Computed values

Compound, Space group, Theory, Remark, Bulk modulus [GPa]
Pt2Cu13, P-1, EAM (force field), -, 137
GaIn4PAs4, "Cm, monoclinic", MACE-MPA-0 (machine-learned potential), -, 57
Hg2Zn2S2TeSe, Cm, Stillinger-Weber (force field), -, 70
InB4N4P, "R3m, rhombohedral", MACE-MPA-0 (machine-learned potential), doubtful: it relaxed to a cell whose proportions differ from the given one's by over 8%, 189
Al5InPAs5, "Cm, monoclinic", GFN1-xTB (tight binding), -, 66
RuMo2TiN4, "P-3m1, trigonal", PET-MAD-S 1.6 (machine-learned potential), doubtful: the cell is unstable against strain in DFT, 265
In4AuPdLa12, "P-62m, hexagonal", MACE-MPA-0 (machine-learned potential), -, 29
InFeZr2, "P4/mmm, tetragonal", MACE-MPA-0 (machine-learned potential), -, 104
Ni3Pt3Co, "Imm2, orthorhombic", SevenNet-0 (machine-learned potential), -, 218
GaFe6Si, "P4/mmm, tetragonal", DFT-PBEsol, -, 214
In3Rh2La3, "C2/m, monoclinic", PET-OMAD-S (machine-learned potential), -, 67
ZnSc3Mg, "Cmcm, orthorhombic", DFT-PBEsol, -, 62